## TaRhFe [P6$_3$/mmc, #194]
r2SCAN meta-GGA results
density of states within about 0.2 eV of the Fermi level: 0.567 states/eV per atom

## Pt$_4$Si$_3$Ge [Pm, #6], -1% strain applied along the [001] axis
vdW-DF-cx results
density of states within about 0.2 eV of the Fermi level: 0.238 states/eV per atom

## RuRhGa$_2$ [P4/mmm, #123]
WC results
density of states within about 0.2 eV of the Fermi level: 0.372 states/eV per atom
mean Fermi velocity: 5.879 10⁵ m/s

## TaWRe2P4 [Fmm2]
r2SCAN meta-GGA results
density of states within about 0.2 eV of the Fermi level: 0.427 states/eV per atom

## LaNiSb$_2$ [P4/nmm, #129], (110) in-plane biaxial strain of +0.5%
HSE06 hybrid DFT results
density of states within about 0.2 eV of the Fermi level: 0.410 states/eV per atom
energy relative to the unstrained cell: 0.552 meV/atom
mean in-plane stress, positive in tension: 0.679 GPa

## Mg2TiCu [I4/mmm]
DFT-LDA results
density of states within about 0.2 eV of the Fermi level: 0.617 states/eV per atom

## Zr$_2$PdAuCu$_2$In$_2$ [P$\bar{4}$m2, #115]
r2SCAN meta-GGA results
density of states within about 0.2 eV of the Fermi level: 0.211 states/eV per atom

## PtIr$_2$Cu$_3$ [P$\bar{6}$m2, #187]
HSE06 hybrid DFT results
density of states within about 0.2 eV of the Fermi level: 0.592 states/eV per atom

## SrAgZn2Sn [Imm2]
r2SCAN+rVV10+SOC results
density of states within about 0.2 eV of the Fermi level: 0.423 states/eV per atom

## RuNiSi$_2$ [P4mm, #99]
r2SCAN meta-GGA results
density of states within about 0.2 eV of the Fermi level: 0.423 states/eV per atom
mean Fermi velocity: 2.739 10⁵ m/s
Drude plasma energy (mean over directions): 3.167 eV
Drude plasma energy (in the basal plane): 2.916 eV
Drude plasma energy (along c): 3.617 eV
resistivity times mean free path, ρλ (mean over directions): 21.63 10⁻¹⁶ Ω m²

## TaNiCuAl [F$\bar{4}$3m, #216], same cell size and shape as TaIrCuAl
DFT-LDA results
density of states within about 0.2 eV of the Fermi level: 0.495 states/eV per atom
mean Fermi velocity: 4.277 10⁵ m/s
largest spin moment on one atom: 0.000 μB

## YLa$_2$Al$_2$ [Cmmm, #65]
vdW-DF-C09 results
density of states within about 0.2 eV of the Fermi level: 1.484 states/eV per atom

## 1T-tantalum diselenide [P$\bar{3}$m1, #164], +0.8% strain applied along the [11$\bar{2}$0] axis
rVV10 results
density of states within about 0.2 eV of the Fermi level: 0.568 states/eV per atom
mean Fermi velocity: 4.822 10⁵ m/s
energy relative to the unstrained cell: 0.573 meV/atom
uniaxial stress, positive in tension: 0.914 GPa

## HfRu$_2$Si$_2$ [I4/mmm, #139], same cell size and shape as HfNi$_2$Si$_2$
HSE12s+SOC results
density of states within about 0.2 eV of the Fermi level: 0.508 states/eV per atom

## L12 tantalum trialuminide
HSE12 results
density of states within about 0.2 eV of the Fermi level: 0.430 states/eV per atom
mean Fermi velocity: 6.925 10⁵ m/s

## Ir2Al3 [P-3m1]
DFT (PBEsol) results
density of states within about 0.2 eV of the Fermi level: 0.526 states/eV per atom

## CuGa$_2$S$_4$ [I$\bar{4}$, #82]
r2SCAN meta-GGA results
density of states within about 0.2 eV of the Fermi level: 0.859 states/eV per atom

## La$_3$CAs [Pm$\bar{3}$m, #221]
LDA (VWN) results
density of states within about 0.2 eV of the Fermi level: 0.755 states/eV per atom

## WPd$_2$ [Immm, #71], (001) in-plane biaxial strain of +3%
r2SCAN+D3(BJ) results
density of states within about 0.2 eV of the Fermi level: 0.553 states/eV per atom
mean Fermi velocity: 5.385 10⁵ m/s
energy relative to the unstrained cell: 40.34 meV/atom
mean in-plane stress, positive in tension: 14.01 GPa

## Pd$_2$In$_3$ [P$\bar{3}$m1, #164], (0001) in-plane biaxial strain of -2.4%
HSE03 results
density of states within about 0.2 eV of the Fermi level: 0.249 states/eV per atom

## Zr3SeTe5 [P3m1], +1.6% biaxial strain in the (0001) plane, other dimensions held
mBEEF results
density of states within about 0.2 eV of the Fermi level: 0.162 states/eV per atom

## AgLaPtAu [R3m, #160]
revTPSS results
density of states within about 0.2 eV of the Fermi level: 0.369 states/eV per atom
mean Fermi velocity: 6.082 10⁵ m/s

## BePb2SnTe4 [P2/m]
HSE06 hybrid DFT results
density of states within about 0.2 eV of the Fermi level: 0.032 states/eV per atom

## WPtCd [P4/nmm, #129], biaxially strained by +3% in the (001) plane, cell otherwise fixed
DFT (PBEsol) results
density of states within about 0.2 eV of the Fermi level: 0.533 states/eV per atom
energy relative to the unstrained cell: 39.70 meV/atom
mean in-plane stress, positive in tension: 11.35 GPa

## Ti$_3$WPd$_2$ [Cmmm, #65], under an applied pressure of 3 GPa
WC results
density of states within about 0.2 eV of the Fermi level: 0.948 states/eV per atom

## Ta$_2$TiSi$_2$C$_5$ [P3m1, #156]
r2SCAN+rVV10+SOC results
density of states within about 0.2 eV of the Fermi level: 0.287 states/eV per atom

## La2CuZnSi2 [P-6m2]
WC results
density of states within about 0.2 eV of the Fermi level: 0.863 states/eV per atom

## GdSnN [P4/nmm, #129], under an applied pressure of 0.5 GPa
DFT (PBEsol) results
density of states within about 0.2 eV of the Fermi level: 0.480 states/eV per atom
spin polarisation near the Fermi level: 18.58 %
largest spin moment on one atom: 6.751 μB

## Pt5In [P-62m], -1.6% biaxial strain in the (0001) plane
r2SCAN+SOC results
density of states within about 0.2 eV of the Fermi level: 0.836 states/eV per atom
energy relative to the unstrained cell: 7.980 meV/atom
mean in-plane stress, positive in tension: -5.291 GPa

## MgYSn$_2$ [P4/mmm, #123], +1.5% shear deformation between [001] and [110]
r2SCAN meta-GGA results
density of states within about 0.2 eV of the Fermi level: 0.434 states/eV per atom
mean Fermi velocity: 7.472 10⁵ m/s
energy relative to the unstrained cell: 0.446 meV/atom
shear stress: 0.399 GPa

## Heusler ZrPd$_2$Al [Fm$\bar{3}$m, #225]
HSE06 hybrid DFT results
density of states within about 0.2 eV of the Fermi level: 0.544 states/eV per atom
mean Fermi velocity: 4.937 10⁵ m/s

## Sr$_2$CuO$_2$F$_2$ [I4/mmm, #139]
r2SCAN meta-GGA results
density of states within about 0.2 eV of the Fermi level: 0.103 states/eV per atom